Crystal, Case, Functional, Remark, Result
α-cristobalite SiO2(101) surface with a single-silanol density of 4.9 nm⁻², "reaction O-H* + Hf(MeCp)2Me(OMe) → O-Hf(MeCp)2Me* + MeOH (Hf(MeCp)2Me(OMe) = methoxo(methyl)bis(methylcyclopentadienyl)hafnium), 1.63 nm² supercell, gas pressure 10 Pa", transition-state theory on HSE06-D3(BJ)//r²SCAN+rVV10, not checked against measurements, Arrhenius activation energy of desorption of the gaseous product (250 °C) 0.58 eV; log10 of the rate constant of desorption of the gaseous product in s⁻¹ (250 °C) 10.6
amorphous HfO2 with 6.7 OH per 100 Å² of surface, "reaction O-H* + Hf(OiPr)4 → O-Hf(OiPr)3* + iPrOH (Hf(OiPr)4 = tetraisopropoxohafnium) at a full inhibitor layer of (dimethylamino)trimethylsilane (bound by SiMe3(NMe2) + H* → SiC3H9* + C2H7N; 2.5 per nm²), 1.19 nm² supercell, gas pressure 10 Pa", transition-state theory on r²SCAN+rVV10, "not checked against measurements; a surface atom is drawn up, over an unknown barrier; one patch of a glass that a learned potential made; with estimated vibrations", Arrhenius activation energy of desorption of the gaseous product (250 °C) 0.63 eV; log10 of the prefactor of desorption of the gaseous product in s⁻¹ (250 °C) 17.4; log10 of the rate constant of desorption of the gaseous product in s⁻¹ (250 °C) 11.3